Task: estimate the DFT-r2SCAN result for BaGaSn (space group P63/mmc).
Answer: volume 31.9 Å³/atom

Task: estimate the DFT-PBE result for V2BO4 (space group F-43m).
Answer: density 5.05 g/cm³, energy above competing phases 68 meV/atom, cohesive energy 6.39 eV/atom and states at Fermi level 0.11 per eV per atom

Task: estimate the DFT-r2SCAN result for tetragonal ordered PtCd0.75Zn0.25 (space group P4/mmm).
Answer: net moment 0.00 μB/atom

Q: What does DFT-r2SCAN give for rhombohedral Eu2O3 (europium sesquioxide) (space group R-3c)?
A: The net moment is 2.40 μB/atom.

Q: What does DFT-r2SCAN give for tetragonal MnRbSb2 (space group P4/nmm)?
A: The net moment is 0.00 μB/atom.

Task: estimate the DFT-HSE06 result for triclinic HLu2NbO6 (space group P-1).
Answer: calculated band gap 4.93 eV

Task: estimate the DFT-r2SCAN result for FeNi2Si2 (space group P-3m1).
Answer: energy of formation -0.27 eV/atom

In the lab, CrCl2 (orthorhombic, Pnnm) shows a formation enthalpy of -395.4 kJ/mol (298 K).
Q: What does r2SCAN+U+rVV10 give for orthorhombic CrCl2 (chromium dichloride) (space group Immm)?
A: The energy of formation is -1.29 eV/atom.

Q: What does r2SCAN+U give for triclinic Fe2(SO4)2(OH)·H2O (space group P1) (remark: the magnetic order is undecided)?
A: The largest atomic moment is 3.92 μB, the magnetisation is 0.07 T and the lead of parallel spins over the best other order is -31 meV per magnetic atom.

Task: estimate the rev-vdW-DF2 result for rhombohedral Au3IS (space group R3m).
Answer: density 8.93 g/cm³ and energy above competing phases 108 meV/atom

Q: What does DFT-r2SCAN give for monoclinic La3Ni5Zn4 (space group Cm) (non-spin-polarized)?
A: The density is 7.97 g/cm³, the cohesive energy is 3.67 eV/atom and the states at Fermi level is 0.629 per eV per atom.

Q: What does DFT-r2SCAN give for Li3TcO5 (space group P4/nmm)?
A: The net moment is 0.00 μB/atom.

Q: What does vdW-DF3-opt2 give for 1T-PtSSe?
A: The volume is 19.0 Å³/atom.

Task: estimate the DFT-HSE06 result for monoclinic Na4O5S (space group C2/c).
Answer: calculated least direct gap 4.45 eV

In experiments on LiF (Fm-3m), the band gap is 13.6 eV (direct).
Q: What does DD-r2SCANH give for rhombohedral LiF (lithium fluoride) (space group R3m)?
A: The calculated band gap is 15.66 eV.

Q: What does HSEsol give for orthorhombic AgBr2IRb2 (space group Pnma)?
A: The net moment is 0.00 μB/atom.